Cs2CaI4 (I4/mmm) by PBEsol (remark: without LO-TO splitting) → top zone-centre optical mode 194 1/cm
V5Pt3 (P-4m2) by PBEsol (remark: without LO-TO splitting) → top zone-centre optical mode 312 1/cm
AgHg2InS4 (I-42m), +3% [001] uniaxial strain, lateral dimensions fixed by PBEsol (remark: without LO-TO splitting) → top zone-centre optical mode 286 1/cm
ZrIrCoAl (F-43m) by BEEF-vdW (remark: without LO-TO splitting) → top zone-centre optical mode 275 1/cm
Li2SnS3 (Imm2) by r2SCAN → hole effective mass m_h* harmonically averaged over directions 1.308 m_e
LaNi2B2C (I4/mmm) by PET-OMat-S (machine-learned potential) (remark: without LO-TO splitting) → top zone-centre optical mode 1240 1/cm
ordered In0.5Al0.5N (P3m1) by TASK → theoretical minimum direct band gap 1.921 eV [experimental value: In0.5Al0.5N (alloy, wurtzite, P63mc): optical gap = 2.56 eV (film, sputtered on sapphire, degenerate n-type 10^20-10^21 cm-3, Burstein-Moss shifted)]
In7P5As2 (R3m) by GW (G0W0 from r2SCAN) → theoretical minimum direct band gap 0.812 eV
Sr2BiBr (R-3m) by BLYP → theoretical bandgap energy 0.62 eV
Zr5Zn (P-62m) by HSE06 → density of states within about 0.2 eV of the Fermi energy 0.539 states/eV per atom, Voigt–Reuss–Hill shear modulus 51.17 GPa, Hill Young's modulus E_H 130.0 GPa, C11 159.9 GPa, C12 48.98 GPa, C13 65.50 GPa
NbSi2C3 (P63mc) by MACE-MPA-0 (machine-learned potential) (remark: without LO-TO splitting) → top zone-centre optical mode 703 1/cm
Ba2Ca2SiGeTe8 (Pm) by MACE-MPA-0 (machine-learned potential) → average volume per atom 36.0 Å³/atom